Calculated properties

We ran GGA-PBEsol on CoFe (space group Pm-3m) (tensile axis ∥ [110], all other σ_ij = 0) and found that its distance between the Co-Fe neighbours that the load stretches most (at 12.5% tensile strain) is 2.593 Å.

We ran r²SCAN on a Zn atom (bonded to 4 O at 1.95 to 2.03 Å) in amorphous phase of In-Ga-Zn-O with 1:1:2 cation stoichiometry (pristine structure from quench run 8) (remark: such values missed their lab check; a learned potential made the glass) and found that its quadrupole coupling C_Q of ⁶⁷Zn is -12.2 MHz and its field-gradient asymmetry η is 0.73.

When an ordered monolayer of the thiol C10H5F17S (R-SH → RS* + H*, R = 1H,1H,2H,2H-perfluorodecyl, H* on a surface anion) on bare GaN(10-10) (2.43 molecules per nm², 2 per cell) is calculated with BEEF-vdW on rev-vdW-DF2 geometries (remark: this kind of calculation missed its lab check; such changes were mostly too negative), the change in work function on coating (the step in the vacuum level, with no band bending) is 0.29 eV.

We ran HISS on the (Ge_Al–V_O) defect complex in α-Al2O3 (space group R-3c) (μ_tot(q = +3) = 0 μB, μ_tot(q = +2) = 1 μB, q = +3 in a metastable atomic configuration) (remark: one charge is never the lowest (negative U); the pair isn't bound at some charges) and found that its mass-weighted displacement ΔQ between the charge states (+3/+2) is 2.85 amu^½ Å and its largest displacement of an atom between the charge states (+3/+2) is 0.28 Å.

When an O vacancy near the amorphous SiO2/β-Ga2O3(-201) interface (layer: amorphous SiO2, distance from interface 1: 3.0 Å, bonded atoms: 2 Si) is calculated with HISS (remark: one site in one model; a metastable level in HSE06; the same calculation in HSE06 missed its lab check), the transition level above valence band of β-Ga2O3 (+1/0) is 2.19 eV.

When the reaction Cu(hfac)2(g) + 21/4 O3(g) → Cu(s) + 5/2 CF4(g) + 7/4 CO2(g) + 23/4 CO(g) + 21/4 O2(g) + 2 HF(g) (hfac: hexafluoroacetylacetonate) is calculated with RPBE//rev-vdW-DF2 (remark: this method missed its lab check, putting depositions too far uphill), the electronic reaction energy is -17.22 eV, the reaction free energy with each gas at 1 bar (200 °C) is -25.82 eV, the reaction free energy with each gas at 1 bar (300 °C) is -27.50 eV and the reaction free energy with each gas at 1 bar (400 °C) is -29.16 eV.

We ran harmonic transition-state theory on optB88-vdW//rev-vdW-DF2 on the elementary step CH3CH2OH* → CH2CH2OH* + H* on CO-covered Ru(0001) with 9.8 preadsorbed CO per nm² (lateral cell area: 1.02 nm²) (remark: the same calculation in rev-vdW-DF2 missed its lab check on clean surfaces' barriers) and found that its log10 of the forward rate constant in s⁻¹ (200 °C) is 0.6, its log10 of the forward rate constant in s⁻¹ (300 °C) is 2.7, its log10 of the forward rate constant in s⁻¹ (400 °C) is 4.1 and its log10 of the backward rate constant in s⁻¹ (300 °C, per site at unit coverages) is 3.9.

We ran RPBE on an O vacancy near the interface of SiO2 on Si(001) (model 3) (5.7 Å into the amorphous SiO2 from interface 1, total charge 0, reaction: Si-Si + NH3 → Si-NH2 + H-Si) (remark: one path at one site in one model; an end point may not be fully relaxed; may include a change elsewhere in the stack; more than one step, with one saddle converged; not checked against measurements) and found that its reverse barrier is 2.05 eV.

When an N atom (bonded to 4 Ga at 1.94 to 1.98 Å; 5.1 Å from the defect's centre; 1.6 Å into the GaN from the interface at the Ga face (0001) of GaN) at an N vacancy (charge +1; 3.5 Å into the Al0.25Ga0.75N from the interface at the Ga face (0001) of GaN) in a stack of pseudomorphic Al0.25Ga0.75N on GaN(0001) is calculated with HSE06 ΔSCF (remark: atoms' shifts narrowly missed their lab check; one small model of the interface; the alloy is an ordered stand-in), the core-level N 1s binding-energy shift (relative to the same atom without the defect) is 0.35 eV.

When a free-standing 1.62 nm thick (10-10) film of NbSi2 (space group P6222) (23 atomic layers, both faces Si-terminated and cut 0.66 Å above the next Si layer, 300 K, current along [1-210]) is calculated with r²SCAN (remark: not checked against measurements), the ballistic conductance per width is 4.75 G₀/nm, the ballistic conductance per cross-sectional area is 0.227 ×10¹⁵ S/m², the ratio to the bulk's ballistic conductance per area is 0.636 and the ratio to the bulk's conductivity (at the same constant relaxation time) is 0.374.

We ran r²SCAN on the recoil ejection of HfCl from the surface of amorphous HfO2 with 6.7 OH per nm², then modified (OH replaced by Cl: 6.7 per nm²) (kick along the outward normal to the group HfCl as a whole with ligands that it shared with its neighbours, which has 3 Hf-O, 3 Hf-Cl and 1 Cl-Hf bonds to the surface and whose Hf lies 3.66 Å below the highest atom, 1.19 nm² cell at 0 K) (remark: not checked against measurements; a learned potential made the glass) and found that its frozen-atom removal energy (to take neutral HfCl far away with every atom frozen) is 19.06 eV.

We ran r²SCAN on a free-standing 0.56 nm diameter [110] nanowire of PtAl2 (space group Fm-3m) (6 atoms per repeat, as Al4Pt2, 300 K, current along the wire) (remark: not checked against measurements; partly reconstructed from the ideal cut; very sensitive to the Fermi level) and found that its ballistic conductance (Fermi level shifted by -0.2 eV) is 2.00 G₀, its ballistic conductance (Fermi level shifted by -0.1 eV) is 1.67 G₀, its ballistic conductance (Fermi level shifted by +0.1 eV) is 3.57 G₀ and its ballistic conductance (Fermi level shifted by +0.2 eV) is 2.36 G₀.

When gaseous Li(O2CH) (name: (formato)lithium) is calculated with binary-encounter-Bethe (BEB) theory on Hartree-Fock orbitals with an ωB97M-V threshold (remark: this method missed its lab check), the peak total electron-impact ionization cross section is 6.15 Å².

We ran rev-vdW-DF2 on an ordered monolayer of the thiol C6H5F9S (R-SH → RS* + H*, R = 1H,1H,2H,2H-perfluorohexyl, H* on a surface anion) on clean rutile TiO2(110) (packing density 3.49 molecules/nm², 2 per supercell) (remark: this kind of calculation missed its lab check; sensitive to the slab's thickness; such changes were mostly too negative; protons moved, so the layer isn't quite the equation's product) and found that its change in work function on coating (the step in the vacuum level, with no band bending) is 0.14 eV.

When Ti-substituted Pca2₁ HfO2, 12.5% of cation sites (+2% biaxially strained (001) film, disorder represented by a single Hf28Ti4O64 SQS, concerted polarization flip via Pbcm as the oxygens pass between cations from one side of their plane to the other) is calculated with r2SCAN+rVV10 (remark: this method missed its lab check; real films switch at far lower fields), the intrinsic coercive field from the path's steepest slope (forward) is 15.3 MV/cm and the intrinsic coercive field from the path's steepest slope (backward) is 15.2 MV/cm.

We ran r²SCAN on Cl on S's site at the intrinsic stacking fault on (111) in ZnS (space group F-43m) (charge +1) (remark: not checked against measurements) and found that its segregation energy (on the site nearest the fault plane, negative if bound, from the side of the polar fault on which the guest's energy is lower) is -0.002 eV and its segregation energy (on the lowest site near the fault, negative if bound, from the side of the polar fault on which the guest's energy is lower) is -0.011 eV.

When an F atom (in F5W; bonded to W; F-W 1.89 Å; one of 4 alike) of the adsorbed product of the step WF6 → WF5* + F* on pristine GaAs(110) (surface coverage 0.74 nm⁻²) is calculated with PBEsol ΔSCF on r2SCAN+rVV10 geometries (remark: not checked against measurements; the product may have lower forms; less sure, as electrons probably drifted into a level that the hole pulls down), the core-level F 1s binding-energy shift (relative to F bonded to W in gaseous WF6) is -3.29 eV.

We ran r2SCAN-D4/SMD//B3LYP-D4 on Si-Si bond oxidation by H2O2 in water (silicon cluster model SiF3-SiH(SiH3)2) (explicit solvation by 3 extra waters, 1 molar etchant, oxidation in more than one elementary step) (remark: this method missed its lab check) and found that its Gibbs energy of the reactant complex relative to the separated reactants (25 °C) is 27.5 kJ/mol, its Gibbs energy of the first transition state relative to the separated reactants (Si-O forms and H transfer, 25 °C) is 24.3 kJ/mol, its Gibbs energy of the intermediate relative to the separated reactants (adduct, 25 °C) is 15.4 kJ/mol, its Gibbs energy of the second transition state relative to the separated reactants (Si-O forms, Si-Si breaks, O-O breaks and H transfer, 25 °C) is 10.5 kJ/mol and its Gibbs energy of the product complex relative to the separated reactants (25 °C) is -503.4 kJ/mol.

We ran HSE06 on Zr on Si's site in HfSiO4 (space group I41/amd) (remark: less sure for a partly filled d or f shell; a charge may not be stable; the carriers may be the host's own; the host's gap may be too narrow) and found that its transition level above valence band (-2/-4) is 6.98 eV and its transition level below conduction band (-2/-4) is 0.27 eV.

When the first intermediate in the aqueous cleavage of the Nb-N bond of NbO(OH)2-NHNbO(OH)2 (a cluster model of the oxidised surface of a nitride of Nb) by H3PO4 (3 further explicit waters, etchant at 1 mol/L, a path on which the metal first binds the new group; at this point: with the bond whole and a new group other than water on the metal) is calculated with ωB97M-V/SMD//B3LYP-D4, the Nb-N Wiberg bond order (bond to the leaving group) is 0.48.

We ran r2SCAN+rVV10//rev-vdW-DF2 on breakdown of CHCHCHCC already adsorbed on Hf/N-terminated HfN(100) into C2H2* and CHCC* (remark: the same calculation in rev-vdW-DF2 missed its lab check) and found that its activation barrier from the adsorbed reactant is 1.03 eV.

We ran HSE06 (relaxed in HSE06) on amorphous indium magnesium oxide (In:Mg = 5:1 in atomic ratio) with interstitial hydrogen (E_F at CBM, ½H2 as reference state, 145-atom structure no. 1) (remark: a learned potential made the glass; not checked against measurements) and found that its formation energy at the most stable site (charge +1) is -1.40 eV, its formation energy at the most stable site (charge -1, counting only the hydride at -1) is 0.93 eV and its formation energy at the most stable site (charge -1, as a hydroxyl beside two trapped electrons) is 0.18 eV.

When the gas-phase protolysis RhF6 + HN(CH3)2 → Rh(N(CH3)2)F5 + HF is calculated with PBE0-D3(BJ)//ωB97X-D3(BJ) (remark: the same calculation in ωB97M-V missed its lab check on transition metals' reaction enthalpies; spin-contaminated), the reaction enthalpy at 298 K is -270.1 kJ/mol.

When cleavage along a (100) plane doped with Ge at Mo sites in Mo (space group Im-3m) (Ge coverage 2.52 atoms nm⁻² or 1 per 4 primitive 1×1 cells, no net cell charge, cleavage through a 1.58 Å interlayer gap) is calculated with r²SCAN (remark: this method missed its lab check; r2SCAN probably overstates the clean faces' magnetism), the change in the relaxed work of separation per Ge atom (its segregation energy from the crystal to the new surface, negative if it embrittles) is -2.00 eV and the relative change in the relaxed work of separation (from the pure crystal's) is -11.9 %.